Calculated properties

With r²SCAN, we obtain for a Cu atom occupying an Ir lattice site in Ru-Ir compound Ru4Ir (#166) (1 in 7) a density of states within about 0.4 eV of the Fermi level of 0.980 states/eV per atom. Calculations on Ta3W3C2N4 (#156) with HSEsol yield a density of states within about 0.4 eV of the Fermi level of 0.130 states/eV per atom.